{"compound": "Ca2YO3", "space_group": "P-3m1", "method": "r²SCAN", "DOS within ~0.2 eV of EF [states/eV per atom]": 0.172, "VRH shear modulus G [GPa]": 88.50, "VRH-averaged elastic modulus E [GPa]": 216.7, "elastic stiffness coefficient c11 [GPa]": 245.1, "elastic stiffness coefficient c12 [GPa]": 68.48, "elastic stiffness coefficient c13 [GPa]": 78.47}
{"compound": "MgSiO3", "space_group": "P21/c", "system": "+2% biaxial strain in the (100) plane", "method": "HSE06", "remark": "doubtful: the cell isn't fully relaxed", "electron band mass [m₀]": 0.44}
{"compound": "BaPdGa", "space_group": "P2_1/c", "method": "SevenNet-0 (machine-learned potential)", "VRH shear modulus G [GPa]": 10.19, "VRH-averaged elastic modulus E [GPa]": 27.14, "Poisson's ratio (Hill)": 0.332, "polycrystalline longitudinal sound velocity [km/s]": 2.549, "aggregate shear-wave velocity VS [km/s]": 1.278, "Debye temperature from elastic wave velocities [K]": 140.8}
{"compound": "bixbyite dinickel trioxide", "method": "PBEsol+SOC", "total magnetic moment per atom [μB per atom]": 0.00}